Simulation summary

[hybrid DFT (HSE06)] tetragonal WSc2O6 [#136], wavelength: 589: index of refraction at λ = 589 nm (HSE06) = 2.19, birefringence Δn (λ = 589 nm, HSE06 bands) = 0.083
[hybrid DFT (HSE06)] perovskite TaKO3, wavelength: 589: index of refraction at λ = 589 nm (HSE06) = 2.11, birefringence Δn (λ = 589 nm, HSE06 bands) = 0.000
[hybrid DFT (HSE06)] trigonal ZnMgO2 [#156], wavelength: 589: index of refraction at λ = 589 nm (HSE06) = 1.77, birefringence Δn (λ = 589 nm, HSE06 bands) = 0.001
[hybrid DFT (HSE06)] orthorhombic TiGeO4 [#65], wavelength: 589: index of refraction at λ = 589 nm (HSE06) = 2.19, birefringence Δn (λ = 589 nm, HSE06 bands) = 0.156
[hybrid DFT (HSE06)] rhombohedral RhBO3 [#167], wavelength: 589: index of refraction at λ = 589 nm (HSE06) = 2.30, birefringence Δn (λ = 589 nm, HSE06 bands) = 0.086